Calculated properties

Calculations on the reaction GeH3SiH3(g) → GeH3* + SiH3* (dissociative adsorption) at the two atoms of one dimer (bare Ge and bare Ge) on Ge(001)-(2×1):H surface, apart from the reacting sites (surface supercell of 2.56 nm²) with r2SCAN+rVV10 yield a d(Ge–Ge) at the TS (bond formed) of 2.82 angstrom, a R(Si-Ge) in the transition-state geometry, new bond of 3.38 angstrom, a TS bond length of the Ge–Si bond that is cleaved of 2.57 angstrom and a lower bound on the imaginary frequency of the transition state of 105 cm^-1.